Calculated properties

Formula  Space group  System  Method  Heat of formation [eV/atom]  experiment
Hf$_3$O$_{12}$Sr$_4$Ti  P$\bar{1}$, No. 2  -  r2SCAN  -3.59  -
RbTlHfSe3  P21/m  -  r2SCAN+rVV10  -1.30  -
K2Fe2O(BO3)2  P321  -  r2SCAN+U  -2.20  -
BeTi  Pm$\bar{3}$m, No. 221  -  PBEsol  -0.14  -
π-BGdO$_3$  C2/c, No. 15  -  r2SCAN  -3.31  -
GeO$_6$Se$_2$  P2$_1$/c, No. 14  -  HSE06  -1.04  -
Sb7(PF6)F34  P-1  -  rev-vdW-DF2  -2.26  -
K$_2$N$_2$Si  Ibam, No. 72  -  r2SCAN  -0.71  -
Sc11Ni4Cu9  P4/mmm  -  r2SCAN+rVV10  -0.32  -
CaNiSb$_2$  P4/nmm, No. 129  -  r2SCAN  -0.61  -
half-Heusler LiMgSb  F-43m  -  HSE06  -0.68  -
GaKTe  Cmcm, No. 63  -  r2SCAN+rVV10  -0.75  -
CaLaCd4  Imm2  -  r2SCAN  -0.40  -
Fe$_4$Mn  Fmmm, No. 69  -  r2SCAN  0.09  -
Rb$_2$Se$_2$SnTe  C2/m, No. 12  -  HSE06+D3  -0.96  -
SrCdGe  Pnma  -  r2SCAN  -0.56  -
CoO$_6$Ta$_2$  P4$_2$/mnm, No. 136  -  r2SCAN+U  -2.81  -
CeHf$_3$O$_8$  P$\bar{1}$, No. 2  -  HSE06  -3.54  -
V(SH)S  P21/m  -  r2SCAN  -0.83  -
O$_8$PbW$_2$  P2/c, No. 13  -  HSE06  -1.68  -
Te$_8$V$_5$  C2/m, No. 12  -  r2SCAN  -0.55  -
Sc6TcPd5  Cmmm  -  PBEsol  -0.81  -
Ni$_3$Si$_2$Th  Imma, No. 74  -  r2SCAN  -0.64  -
K$_2$SnTe$_3$  P$\bar{1}$, No. 2  -  r2SCAN+rVV10  -0.80  -
CO$_{48}$Sn$_7$Ti$_{16}$  C2/m, No. 12  -  r2SCANh  -2.74  -
Ga$_3$Pd$_5$  Pbam, No. 55  -  r2SCAN  -0.63  -
GaTe  R$\bar{3}$m, No. 166  -  rev-vdW-DF2  -0.32  GaTe (C2/m): formation enthalpy = -78.8 kJ/mol (298 K, calorimetry)
Bi$_8$LaO$_{28}$Ta$_4$Y$_3$  P2/m, No. 10  -  r2SCANh  -2.45  -
B$_2$GeO$_6$Sr  R$\bar{3}$, No. 148  -  r2SCAN  -2.59  -
AlC$_2$Ti$_4$Tl  P$\bar{6}$m2, No. 187  -  r2SCAN  -0.73  -
Ta18GaGe11  C2  no spin  r2SCAN  -0.34  -
TeZr  P$\bar{6}$m2, No. 187  -  r2SCAN  -1.04  -